First-principles data

crystal & space group & case & functional & remark & result \\
\hline
BaRu2Sn & R-3m, rhombohedral & - & r2SCAN+D3(BJ)-ATM & - & volume 26.4 Å³/atom \\
Ta8Co3C & P422, tetragonal & - & r2SCAN+rVV10 & - & calculated band gap 0.00 eV \\
ordered SnS0.25Se0.25Te0.5 & Pm, monoclinic & - & LDA & doubtful: it includes the strain energy of another functional's geometry & formation energy -0.33 eV/atom \\
K2GeBr4 & C2/m, monoclinic & +1% biaxial strain in the (001) plane & r2SCAN & - & lowest optical phonon at the zone centre (negative if imaginary) -77.02 cm⁻¹; mean electronic relative permittivity 3.689; long-wavelength refractive index (mean over directions) 1.921 \\
Rb2CsTcO4 & I-4, tetragonal & - & revPBE0 & - & volume 24.1 Å³/atom \\
Ti3ZnN & P6_3/mmc, hexagonal & - & rMS-RPBEl & - & formation energy -0.77 eV/atom \\
MgSeO4 (magnesium selenate) & Pmn2_1, orthorhombic & - & r2SCAN & - & lowest optical phonon at the zone centre (negative if imaginary) 123.6 cm⁻¹; mean lattice thermal conductivity at 300 K 5.039 W/(m K); mean lattice thermal conductivity at 300 K with a single isotope of each element 5.094 W/(m K) \\
Rb5KSOTe & P4mm, tetragonal & - & PBEsol & - & mean electron effective mass 0.41 m_e \\
SrTiPt2Al & I-4m2, tetragonal & - & PBEsol+DMFT & - & largest lasting moment of a d shell in the paramagnet 0.306 μB; largest instantaneous moment of a d shell 1.625 μB; mass enhancement of the quasiparticles 1.137 \\
AsSeCl & P3m1 & - & LDA & - & hole mass (harmonic mean over directions) 0.762 m_e \\
RuIr7 & Fm-3m, cubic & - & LDA (VWN) & - & density of states within about 0.2 eV of the Fermi level 0.869 states/eV per atom \\
CaAu2O4 & I41/a & - & HISS+SOC & - & calculated smallest direct gap 4.218 eV \\
Bi2Sb2S3Te3 & R-3m & +2.25% shear strain between [1-100] and [0001] & r2SCAN+D3(BJ) & - & energy relative to the unstrained cell 0.914 meV/atom; shear stress 0.457 GPa \\
InSn & P4/mmm & - & r2SCAN & - & lattice constant a 3.193 Å; lattice constant c 5.306 Å; density 7.167 g/cm³; mean distance to the nearest neighbour 3.193 Å \\
RuPtNiAl3 & P4mm, tetragonal & - & PBEsol & - & elastic constant C33 352.3 GPa; elastic constant C44 106.3 GPa; Drude plasma energy (mean over directions) 5.220 eV; Drude plasma energy (in the basal plane) 5.896 eV; Drude plasma energy (along c) 3.495 eV; resistivity times mean free path, ρλ (mean over directions) 13.00 10⁻¹⁶ Ω m² \\
CaMo2O5 & P2_1/m, monoclinic & - & PBEsol & - & mean distance from the Mo site to its first shell of neighbours 1.773 Å \\